Q: What does optB88-vdW//r2SCAN+rVV10 give for the reaction [C6H6N]H* + Ru(EtCp)2 → [C6H6N]Ru(EtCp)* + EtCpH (Ru(EtCp)2 = bis(ethylcyclopentadienyl)ruthenium) at a full inhibitor layer of aniline (bound by aniline → aniline*; 3.3 per nm²) on amorphous HfO₂ with a surface F density of 6.7 nm⁻² (A = 1.19 nm² per cell) (remark: not checked against measurements; one patch of a glass that a learned potential made; the slab has a lower form)?
A: The reaction energy (from the separated reactants to the separated products) is 2.60 eV.